DFT results

## monoclinic CaTcSiO₅ (space group C2/c)
r2SCAN results
density: 4.31 g/cm³
energy above competing phases: 1 meV/atom
cohesive energy: 6.07 eV/atom

## orthorhombic Hf₈Ge₈Sb₈H (space group Pmm2), treated as non-magnetic
r2SCAN+rVV10 results
density: 10.02 g/cm³
cohesive energy: 4.94 eV/atom
states at Fermi level: 0.298 per eV per atom

## orthorhombic LiInO₂ (space group Pnma)
r2SCAN+rVV10 results
density: 5.84 g/cm³
energy above competing phases: -48 meV/atom
cohesive energy: 4.49 eV/atom

## hexagonal B₁₀O₉N₄ (space group P6̄)
r2SCAN results
density: 1.89 g/cm³
energy above competing phases: 16 meV/atom
cohesive energy: 6.76 eV/atom

## Mg3Be4Te7 (space group P21)
r2SCAN results
density: 4.40 g/cm³
energy above competing phases: 38 meV/atom
cohesive energy: 3.27 eV/atom

## monoclinic Li₈Hf₇N₁₂ (space group C2/m)
LDA results
density: 8.98 g/cm³
energy above competing phases: 21 meV/atom

## tetragonal W₂Ir₇Tl (space group I4/mmm)
r2SCAN results
density: 19.39 g/cm³
energy above competing phases: 128 meV/atom
cohesive energy: 6.96 eV/atom
states at Fermi level: 0.55 per eV per atom

## monoclinic CrSnO₄F₂ (space group C2/m)
r2SCAN+rVV10 results
density: 4.19 g/cm³
energy above competing phases: 72 meV/atom
cohesive energy: 4.51 eV/atom

## BeSiN2 (space group P-4m2)
r2SCAN results
density: 3.26 g/cm³
cohesive energy: 5.89 eV/atom
observed: BeSiN2 (wurtzite, P63mc): density = 3.24 g/cm³ (X-ray density)

## rhombohedral LuScC (space group R3)
r2SCAN results
density: 6.86 g/cm³
energy above competing phases: 48 meV/atom
cohesive energy: 5.81 eV/atom
states at Fermi level: 0.34 per eV per atom

## tetragonal Ba₆Ti₄O₁₃(O₂) (space group P4/nmm)
r2SCAN+rVV10 results
density: 5.91 g/cm³
energy above competing phases: 19 meV/atom
cohesive energy: 6.30 eV/atom

## ScAlO3 (space group C2/m)
r2SCAN results
density: 3.55 g/cm³
energy above competing phases: 30 meV/atom
cohesive energy: 6.78 eV/atom
observed: ScAlO3 (perovskite, Pnma): density = 4.28 g/cm³

## trigonal CoSc₂AsI₂ (space group P3m1)
r2SCAN+rVV10 results
density: 5.26 g/cm³
energy above competing phases: 131 meV/atom
cohesive energy: 4.35 eV/atom

## Ni3Te (space group Cmcm)
r2SCAN results
density: 9.25 g/cm³
energy above competing phases: 128 meV/atom
cohesive energy: 4.03 eV/atom
states at Fermi level: 0.90 per eV per atom

## triclinic K₅Mo₄SbO₁₆ (space group P1̄)
r2SCAN results
density: 3.68 g/cm³
energy above competing phases: 4 meV/atom
cohesive energy: 5.05 eV/atom

## rhombohedral CoMn₂Ti₃(PO₄)₆ (space group R3)
r2SCAN+U results
density: 3.29 g/cm³
energy above competing phases: 15 meV/atom